First-principles data

HfSn$_3$O$_8$ (hafnium tin oxide) (space group Pmmm), P = 3 GPa
functional: GGA-PBEsol
CBM effective mass: 0.20 mₑ

Er$_2$CoC$_4$ (erbium cobalt carbide) (space group Ibam)
functional: GGA-PBE
formation energy from the elements: -0.30 eV atom⁻¹

InAl$_3$N$_4$ (indium aluminum nitride) (space group P3m1), -1.5% biaxial strain parallel to (0001)
functional: GGA-PBEsol
ΔE vs. the undeformed cell: 6.439 meV/atom
mean biaxial stress (tension positive): -5.897 GPa

MoWO5 (space group Fmm2)
functional: vdW-DF-cx+U
D(E) averaged from about 0.4 eV below to about 0.4 eV above E$_F$: 0.407 states/eV per atom

PbSnTe$_2$ (lead tin telluride) (space group P4/mmm), uniaxially strained by +0.75% along [100]
functional: vdW-DF
cell volume per atom: 37.2 Å3/atom

A15 Cr$_3$Ge, uniaxially strained by -1% along [110]
functional: GGA-PBEsol
ρ: 8.214 g/cm³
average nearest-neighbor distance: 2.323 angstrom
minimum first-shell coordination distance d$_{min}$ of Ge: 2.513 angstrom
distance from Ge to its farthest first-shell neighbor: 2.534 angstrom
mean ε$_{trans}$: 0.273 %
expt.: unstrained Cr3Ge (cubic, Pm-3n): density = 7.28 g/cm³

Lu2Si2O7 (space group C2/m)
functional: r²SCAN
softest optical mode frequency at q = 0 (negative if unstable): 90.81 cm⁻¹

YTaSe2Te2 (space group P-6m2)
functional: PBE+D3(BJ)
formation energy from the elements: -0.72 eV atom⁻¹

Al1 As1 Ga1 Sb1 (space group R3m)
functional: MS2
cell volume per atom: 25.7 Å3/atom

monoclinic LaBO$_3$
functional: PBE+D3
CBM effective mass: 2.72 mₑ

K$_2$W$_3$O$_9$ (potassium tungsten oxide) (space group P-3m1)
functional: PET-OMAD-S (machine-learned potential)
K$_0$: 218 GPa

Ge1 Ni2 Pt2 Si3 (space group Pm)
functional: PET-OMat-S (machine-learned potential)
shear modulus (VRH average): 65.09 GPa
VRH Young's modulus: 172.0 GPa
VRH Poisson's ratio: 0.321
longitudinal acoustic velocity (polycrystalline average): 5.034 km/s
polycrystalline transverse sound velocity: 2.584 km/s
Θ$_D$ (elastic): 356.3 K

C1 O4 Si1 (space group I-4)
functional: PBE+U
cell volume per atom: 10.4 Å3/atom

Li$_2$TaNbO$_6$ (lithium tantalum niobium oxide) (space group C2), (100) in-plane biaxial strain of +2%, no out-of-plane cell relaxation
functional: GGA-PBEsol
calculated E$_{gap}$: 3.80 eV

Bi2Te3, sheet
functional: GGA-PBE
remark: without LO-TO splitting
highest phonon wavenumber at q = 0 (without LO–TO splitting): 141 cm⁻¹

Ti6GaSb (space group P-6m2), at 5 GPa
functional: LDA (VWN)
D(E) averaged from about 0.2 eV below to about 0.2 eV above E$_F$: 1.000 states/eV per atom